InGaZnO4 in a low-density amorphous state at 5.53 g/cm³, O atom (neighbours Ga at 1.83 Å (which has 4 O), Zn at 1.91 Å (3 O), Zn at 1.91 Å (4 O); 2.93 Å from the defect) at an O vacancy holding two H (charge +1; as two H on metals; the missing O was bonded to 1 Ga and 2 Zn; nearest metals Zn at 1.8 Å, Ga at 2.2 Å, Zn at 2.5 Å, Zn at 3.3 Å and Ga at 3.7 Å) | LAK on r2SCAN geometries (remark: a learned potential made the glass; the structure isn't a minimum in HSE06; this form is never the stable one in HSE06) | ¹⁷O isotropic hyperfine coupling constant -12.3 MHz | oxygen-17 principal hyperfine parameter A of smallest magnitude 0.0 MHz | principal ¹⁷O HFCC (middle in magnitude) 0.4 MHz | ¹⁷O hyperfine coupling A_zz (largest-magnitude principal value) -37.4 MHz